Simulation summary

SiO2 on Si(001) under 1.5% biaxial compression, Si atom (bonded to 3 Si at 2.34 to 2.40 Å; 3.5 Å from the defect's centre; 7.6 Å into the Si from the interface) at a Si vacancy (charge -1; spin moment 1 μB; 7.7 Å into the Si from the interface) in a stack by r2SCAN ΔSCF on HSE06 geometries (remark: atoms' shifts narrowly missed their lab check; one small model of the interface; the mean of any spin-split line; the frozen core made Si's shifts 12% too large in test molecules; not converged with the cell's size) → Si 2p CLS vs. the average BE inside defect-free Si -0.73 eV
Si4O5N2 on Si(001), Si atom (bonded to 1 F at 1.60 Å and 3 Si at 2.32 to 2.34 Å; bonded to the added F; 1.1 Å into the Si from the interface) at a Si dangling bond (backed by three Si, a model of the Pb1 centre) with added F (charge 0; 0.4 Å into the Si from the interface) in a stack by r2SCAN ΔSCF on HSE06 geometries (remark: atoms' shifts narrowly missed their lab check; one small model of the interface; the frozen core made Si's shifts 12% too large in test molecules) → Si 2p CLS vs. the average BE inside defect-free Si 0.98 eV
4H-SiC(1-100)/SiO2 interface structure, Si atom (bonded to 3 C at 1.87 to 1.93 Å and 1 Si at 2.51 Å; 1.9 Å from the defect's centre; 5.4 Å into the 4H-SiC from the interface) at a C vacancy (charge -2; 5.6 Å into the 4H-SiC from the interface) in a stack by PBEsol ΔSCF on HSE06 geometries (remark: atoms' shifts narrowly missed their lab check; one small model of the interface; the frozen core made Si's shifts 12% too large in test molecules) → change in the same atom's Si 2p binding energy on introducing the defect -1.71 eV, contribution of initial-state effects to the silicon 2p XPS shift compared with the same atom without the defect -1.38 eV, core-hole screening contribution to the Si 2p shift with respect to the same atom in the absence of the defect -0.33 eV
HfO2/SiO2 bilayer on (001) silicon, Si atom (bonded to 1 P at 2.31 Å and 3 Si at 2.35 to 2.37 Å; bonded to the added P; 1.8 Å into the Si from the Si/SiO2 interface at the channel's lower face) at a Si dangling bond (backed by two Si and one O) with P in place of the Si (charge 0; 0.4 Å into the Si from the Si/SiO2 interface at the channel's lower face) in a stack by r2SCAN ΔSCF on HSE06 geometries (remark: atoms' shifts narrowly missed their lab check; one small model of the interface; the frozen core made Si's shifts 12% too large in test molecules) → change in the same atom's Si 2p binding energy on introducing the defect 0.27 eV
zinc-blende SiGe, substitutional Pd impurity at the Si site, an ordered alloy, charge -2, atom: Si with 4 Ge at 2.35 to 2.41 Å, 4.0 Å from the defect by PBEsol ΔSCF on r2SCAN geometries (remark: such values missed their lab check; the ground state's spin is unsure; one k-point can split like atoms by about 0.3 eV; the frozen core may make Si's shifts 10 to 20% too large) → Si 2p XPS chemical shift relative to the defect-free host -0.65 eV
diamond cubic Si (Fd-3m), Pt on Si's site next to Te on Si's site, charge +2, atom: Si with 3 Si at 2.33 to 2.35 Å and 1 Te at 2.59 Å, 2.6 Å from the defect by r2SCAN ΔSCF (remark: such values missed their lab check; one k-point can split like atoms by about 0.3 eV; the frozen core may make Si's shifts 10 to 20% too large) → Si 2p XPS chemical shift relative to the defect-free host 1.09 eV, Si 2p initial-state CLS vs. defect-free bulk 1.16 eV, core-hole screening component of the silicon 2p XPS chemical shift vs. the defect-free crystal -0.07 eV
4H-SiC, Cl-P pair (Cl_C–P_Si), 4H polytype, charge 0, on the C site with 4 Si at 1.88 to 1.90 Å and the Si site with 4 C at 1.89 to 1.90 Å, atom: Si with 3 C at 1.85 Å and 3 Si at 2.48 to 2.50 Å, 2.6 Å from the defect by HSE06 ΔSCF on r2SCAN geometries (remark: such values missed their lab check; the frozen core may make Si's shifts 10 to 20% too large) → Si 2p binding energy shift with respect to the corresponding site in the pristine bulk -1.20 eV, ΔE_B(Si 2p) relative to the perfect-crystal Si site average -1.22 eV
h-BN, Si-Si pair (Si_B–Si_B), at the measured lattice, charge 0, atom: Si with 4 N at 1.64 to 1.95 Å, part of the defect by HSE06 ΔSCF on r2SCAN geometries (remark: such values missed their lab check; the frozen core may make Si's shifts 10 to 20% too large) → Si 2p BE shift referenced to the silicon-on-boron defect with charge +1 -0.78 eV
amorphous SiO2/monolayer MoS2 stack, Si atom (bonded to 3 O at 1.62 to 1.66 Å and 1 Si at 2.35 Å; 1.6 Å from the defect's centre; 3.1 Å into the amorphous SiO2 from the interface) at an O vacancy (charge 0; 1.8 Å into the amorphous SiO2 from the interface) in a stack by PBEsol ΔSCF on HSE06+D3(BJ) geometries (remark: atoms' shifts narrowly missed their lab check; one small model of the interface; the frozen core made Si's shifts 12% too large in test molecules) → change in the same atom's Si 2p binding energy on introducing the defect -0.76 eV, contribution of initial-state effects to the silicon 2p XPS shift compared with the same atom without the defect -0.32 eV, core-hole screening contribution to the Si 2p shift with respect to the same atom in the absence of the defect -0.44 eV
GaN capped with Si3N4 on its polar surfaces, Si atom (bonded to 3 N at 1.73 to 1.77 Å and 1 Si at 2.63 Å; 1.3 Å from the defect's centre; 3.3 Å into the amorphous Si3N4 from the interface at the N face (000-1) of GaN) at an N vacancy (charge -1; 4.0 Å into the amorphous Si3N4 from the interface at the N face (000-1) of GaN) in a stack by PBEsol ΔSCF on HSE06 geometries (remark: atoms' shifts narrowly missed their lab check; one small model of the interface; a bond of the stack has broken; the frozen core made Si's shifts 12% too large in test molecules) → core-level shift (CLS) of Si 2p from its mean binding energy inside the pristine (defect-free) amorphous Si3N4 -1.48 eV, initial-state term of the Si 2p XPS chemical shift, measured from the mean peak position within the amorphous Si3N4 layer of the model without the defect -1.03 eV, Si 2p final-state shift, referenced to the mean peak position in the interior of the pristine amorphous Si3N4 -0.45 eV
HfO2/SiO2/Si0.75Ge0.25(001) (channel strained to Si), Si atom (bonded to 2 Si at 2.35 to 2.37 Å, 1 Ge at 2.39 Å and 1 Sb at 2.56 Å; bonded to the added Sb; 1.8 Å into the Si0.75Ge0.25 from the Si0.75Ge0.25/SiO2 interface at the channel's upper face) at a Si dangling bond (backed by one Ge, one O and one Si) with Sb in place of the Si (charge 0; 0.3 Å into the Si0.75Ge0.25 from the Si0.75Ge0.25/SiO2 interface at the channel's upper face) in a stack by r2SCAN ΔSCF on HSE06 geometries (remark: atoms' shifts narrowly missed their lab check; one small model of the interface; the alloy is an ordered stand-in; the frozen core made Si's shifts 12% too large in test molecules) → Si 2p binding energy shift referenced to the average in the interior of defect-free Si0.75Ge0.25 -0.10 eV
SiO2 on the Si3N4 substrate, Si atom (bonded to 2 O at 1.65 to 1.66 Å and 2 N at 1.70 to 1.71 Å; 1.6 Å from the defect's centre; 1.3 Å into the amorphous Si3N4 from the interface) at an O vacancy (charge +2; 0.2 Å into the amorphous SiO2 from the interface) in a stack by PBEsol ΔSCF on HSE06 geometries (remark: atoms' shifts narrowly missed their lab check; one small model of the interface; the defect has rebonded away from its first site; the frozen core made Si's shifts 12% too large in test molecules; not converged with the cell's size) → change in the same atom's Si 2p binding energy on introducing the defect 1.67 eV, contribution of initial-state effects to the silicon 2p XPS shift compared with the same atom without the defect 1.77 eV
a-SiO2/a-InGaZnO4 stack, Si atom (bonded to 3 O at 1.61 to 1.65 Å and 1 S at 2.13 Å; bonded to the added S; 0.2 Å into the amorphous SiO2 from the interface) at an O vacancy with added S (charge 0; 0.7 Å into the amorphous InGaZnO4 from the interface) in a stack by HSE06 ΔSCF (remark: atoms' shifts narrowly missed their lab check; one small model of the interface; the frozen core made Si's shifts 12% too large in test molecules) → core-level shift (CLS) of Si 2p from its mean binding energy inside the pristine (defect-free) amorphous SiO2 -0.73 eV
(001)Si/HfO2 structure, Si atom (bonded to 3 Si at 2.35 to 2.43 Å and 1 Hf at 3.15 Å; 0.0 Å from the defect's centre; 0.3 Å into the Si from the interface) at a Si dangling bond (backed by three Si) (charge -1; 0.3 Å into the Si from the interface) in a stack by HSE06 ΔSCF (remark: atoms' shifts narrowly missed their lab check; one small model of the interface; the frozen core made Si's shifts 12% too large in test molecules) → Si 2p CLS vs. the average BE inside defect-free Si -0.88 eV
monoclinic HfO2(001)/amorphous SiO2 stack, Si atom (bonded to 3 O at 1.60 to 1.64 Å and 1 N at 1.85 Å; bonded to the added N; 1.3 Å into the amorphous SiO2 from the interface) at an O vacancy with added N (charge +3; 0.6 Å into the amorphous SiO2 from the interface) in a stack by PBEsol ΔSCF on HSE06 geometries (remark: atoms' shifts narrowly missed their lab check; one small model of the interface; includes a wider rearrangement of the stack; atoms move off their sites; the atoms were relaxed in a higher electronic state; a final state kept from drawing electrons into an empty level; the frozen core made Si's shifts 12% too large in test molecules) → change in the same atom's Si 2p binding energy on introducing the defect 1.01 eV, contribution of initial-state effects to the silicon 2p XPS shift compared with the same atom without the defect 1.25 eV, core-hole screening contribution to the Si 2p shift with respect to the same atom in the absence of the defect -0.24 eV
corundum (Al2O3), Si-O pair (Si_Al–O_i), charge -3, atom: Si with 4 O at 1.72 to 1.89 Å, part of the defect by r2SCAN ΔSCF (remark: such values missed their lab check; the frozen core may make Si's shifts 10 to 20% too large) → Si 2p BE shift referenced to the silicon-on-aluminum defect with charge +1 -4.54 eV, Si 2p initial-state CLS vs. Si_Al (q = +1) -4.31 eV, core-hole screening contribution to the Si 2p binding-energy shift with respect to substitutional Si_Al with charge +1 -0.23 eV
nitrided SiO2/Si0.75Ge0.25(110) (strained to Si), Si atom (bonded to 1 O at 1.64 Å and 3 Si at 2.35 to 2.37 Å; bonded to the added O; 1.1 Å into the Si0.75Ge0.25 from the interface) at an N dangling bond (backed by two Si) with O in place of the N (charge 0; 0.1 Å into the amorphous SiO2 from the interface) in a stack by PBEsol ΔSCF on HSE06 geometries (remark: atoms' shifts narrowly missed their lab check; one small model of the interface; the frozen core made Si's shifts 12% too large in test molecules) → change in the same atom's Si 2p binding energy on introducing the defect 0.42 eV, contribution of initial-state effects to the silicon 2p XPS shift compared with the same atom without the defect 0.39 eV, core-hole screening contribution to the Si 2p shift with respect to the same atom in the absence of the defect 0.03 eV
ZrO2/SiO2 on Si(001), Si atom (bonded to 1 O at 1.68 Å and 3 Si at 2.39 to 2.49 Å; 1.3 Å from the defect's centre; 0.3 Å into the Si from the Si/SiO2 interface at the channel's upper face) at an O vacancy (charge 0; 0.1 Å into the amorphous SiO2 from the Si/SiO2 interface at the channel's upper face) in a stack by PBEsol ΔSCF on HSE06 geometries (remark: atoms' shifts narrowly missed their lab check; one small model of the interface; the frozen core made Si's shifts 12% too large in test molecules) → Si 2p CLS vs. the average BE inside defect-free Si 1.22 eV, initial-state term of the Si 2p XPS chemical shift, measured from the mean peak position within the Si layer of the defect-free model 1.00 eV, final-state relaxation part of the Si 2p chemical shift vs. the average line inside defect-free silicon 0.22 eV
AlN, Mg-Si pair (Mg_Al–Si_Al), charge 0, atom: Si with 4 N at 1.73 to 1.79 Å, part of the defect by HSE06 ΔSCF on r2SCAN geometries (remark: such values missed their lab check; the frozen core may make Si's shifts 10 to 20% too large) → Si 2p BE shift referenced to the silicon-on-aluminum defect with charge +1 -0.64 eV
cubic Y2O3 (Ia-3, cubic), Si-Zr pair (Si_Y–Zr_Y), charge -2, on the Y site with 6 O at 2.25 to 2.33 Å and the Y site with 6 O at 2.28 Å, atom: Si with 2 O at 1.77 to 1.81 Å, part of the defect by HSE06 ΔSCF on r2SCAN geometries (remark: such values missed their lab check; the frozen core may make Si's shifts 10 to 20% too large) → Si 2p BE shift referenced to the silicon-on-yttrium defect with charge +1 -4.22 eV
Hf0.5Zr0.5O2/SiO2 bilayer on (001) silicon, Si atom (bonded to 4 O at 1.61 to 1.64 Å; 4.3 Å from the defect's centre; 2.5 Å into the amorphous SiO2 from the Si/SiO2 interface at the channel's lower face) at interstitial H (charge -1; 1.8 Å into the amorphous SiO2 from the SiO2/Hf0.5Zr0.5O2 interface nearest the channel's lower face) in a stack by HSE06 ΔSCF (remark: atoms' shifts narrowly missed their lab check; one small model of the interface; the frozen core made Si's shifts 12% too large in test molecules) → change in the same atom's Si 2p binding energy on introducing the defect -0.44 eV